DFT results

At the r2SCAN+rVV10 level, the reaction Zn* + SnCl4(g) → [1 Sn in Zn's place, with 2 Cl adsorbed]* + ZnCl2(g) at a top Zn atom (originally bonded to 3 O) on clean w-ZnO(10-10) (1.34 nm² cell) (remark: not checked against measurements) shows a conversion energy ΔE_conv of -1.67 eV.

According to r2SCAN+rVV10, the reaction Mg* + SiCl4(g) → [1 Si in Mg's place, with 2 Cl adsorbed]* + MgCl2(g) at a top Mg atom (originally bonded to 5 O) on bare MgO(100) (1.41 nm² cell) (remark: not checked against measurements) has a conversion energy ΔE_conv of -0.30 eV.

According to ωB97M-V//r2SCAN+rVV10, the reaction Hf* + 2 BCl3(g) → [2 B in Hf's place, with 2 Cl adsorbed]* + HfCl4(g) at a top Hf atom (originally bonded to 5 O) on clean amorphous HfO2 surface (1.19 nm² cell) (remark: not checked against measurements; one patch of a glass that a learned potential made) has a conversion energy ΔE_conv of -4.45 eV.

At the ωB97M-V//r2SCAN+rVV10 level, the reaction In* + AlCl3(g) → [1 Al in In's place]* + InCl3(g) at a top In atom (originally bonded to 5 O) on clean bixbyite In2O3(111) (1.78 nm² cell) (remark: not checked against measurements) shows a conversion energy ΔE_conv of -0.85 eV.